Simulation summary

Compound  Case  Method  Remark  avg. ICOHP (Si–N back bonds, intact), before modification, surface Si binding 1 added F [eV]  Final-state average ICOHP of the unbroken back bonds to N of surface Si atoms having 1 added F neighbours [eV]
β-Si3N4(0001) with 6.0 OH and 6.0 NH per nm², after adsorbing 0.7 HF per nm²  1.50 nm² cell  r2SCAN+rVV10  from a provisional projection; the starting surface has a lower form  -8.18  -8.38